Calculations on B₃In₂Sb₅ (R3m) with PET-OMat-S (machine-learned potential) yield a ΔHf of 0.39 eV atom⁻¹.

Calculations on BaNb₂O₆Pb (P4mm) (biaxial ε∥ = +2%, (001) plane) with DFT-PBEsol yield a strain along the (001) plane normal of -0.951 %.

Calculations on AlGaIn₂O₆ (R3) with DFT-r2SCAN (remark: doubtful: it includes the strain energy of another functional's geometry) yield a ΔHf of -2.25 eV atom⁻¹.

With DFT-r2SCAN, we obtain for Cd₃S₄Zn (Cm) (uniaxial strain ε = +2.4% along [100]) a hole eff. mass (directional harmonic avg.) of 0.437 m_0, an energy relative to the unstrained structure of 2.352 meV/atom and a uniaxial stress σ (positive in tension) of 1.418 GPa.

Calculations on GaSbTi₆ (P6̄m2) with PET-OMat-S (machine-learned potential) yield an elastic constant C11 of -20.74 GPa, an elastic constant C12 of 289.9 GPa, an elastic constant C13 of 72.79 GPa, an elastic constant C33 of 202.9 GPa and an elastic constant C44 of 37.70 GPa.

Calculations on berlinite (AlPO4) (P3121) with HSE06@PBE yield a calculated E_gap of 7.61 eV. Experiment gives AlPO4 (phase not stated) an optical gap of 8.1 eV.

With DFT-r2SCAN, we obtain for Au2V3S6Te (P-62m) (remark: doubtful: the average over energy may be far from the value at the Fermi level itself, and can even change the other way) an electronic density of states near the Fermi level (within about 0.4 eV) of 0.417 states/eV per atom.

With PBE+D3(BJ), we obtain for Mg₂SSe (P4̄m2) (uniaxial strain ε = -0.8% along [001]) a V/N of 23.9 Å3/atom.